Computed values

a Zn vacancy near the interface of amorphous Al2O3 on ZnO(11-20), 2.3 Å into the ZnO from interface 1
functional: r2SCAN
remark: one site in one model; shallow levels aren't counted
stable charge with the Fermi level at the VBM of ZnO: 1 e
stable charge with the Fermi level at the CBM of ZnO: -2 e